DFT results

| Formula | Symmetry | System | Method | Remark | Result |
|---|---|---|---|---|---|
| hexagonal Mn5Ir(10-10) surface | P-62m | 3.8 Å film | r²SCAN | doubtful | magnetic moment per atom 2.04 μ_B/atom |
| orthorhombic BaMnZnSe3 | Cmcm | S(Se) defect (6-fold site), 1 in 18 | PBEsol+DMFT | not the ground state | largest long-lived d-shell local moment in the paramagnetic state 4.830 Bohr magnetons; largest instantaneous d-shell magnetic moment 4.847 Bohr magnetons |
| orthorhombic ordered TlOCl0.5Br0.5 | Pmm2 | - | DD-RSH-CAM | - | calculated widest gap in the density of states around EF 2.592 eV; calculated highest occupied to lowest unoccupied eigenvalue gap 2.592 eV |
| Ti4SnTe8 | I-4m2 | neutral Ti-on-Te antisite (3-fold site), 26-atom cell | PBEsol | doubtful: this method may have relaxed the cell to another structure than the given one | total magnetization of the cell 4.997 Bohr magnetons; maximum local spin moment 1.525 Bohr magnetons |
| monoclinic Ca4PdIn(001) surface | C2/c | 5.6 Å film | r2SCAN+SOC | doubtful: it includes the strain energy of another functional's geometry | surface energy γ 0.60 J/m² |
| orthorhombic NiSi | Pmmn | Co(Ni) defect, 1 in 16 | PBEsol | - | density of states within about 0.4 eV of the Fermi energy 0.257 states/eV per atom |
| B2 FeSi | - | Os(Fe) defect, 6.25% Os | r2SCAN+SOC | - | density of states within about 0.4 eV of the Fermi energy 0.386 states/eV per atom |
| tetragonal Sr2AuZn4Al3 | P-4m2 | - | PBEsol | - | density of states within about 0.4 eV of the Fermi energy 0.433 states/eV per atom |
| rhombohedral Zn2BiSbO6 | R-3 | neutral Zn(Sb) defect, 40-atom cell, from the pure elements | HSE06 | doubtful: it includes the strain energy of another functional's geometry | defect formation energy 5.17 eV |
| orthorhombic Ru3NiAl6(010) surface | Amm2 | 6.5 Å film | r²SCAN | - | ⟨dNN⟩ 2.497 Å; height difference between the highest and lowest nuclei in the film 4.586 Å; shortest nearest-neighbor distance 2.376 Å |
| cubic LiNbOsSn(110) surface | F-43m | 8.9 Å film | vdW-DF3-opt1 | - | workfunction 4.12 eV |
| rhombohedral Sc4IrPt2Zn | R-3m | Zr(Sc) defect (8-fold site), 1 in 16 | vdW-DF-C09 | - | density of states within about 0.4 eV of the Fermi energy 0.647 states/eV per atom |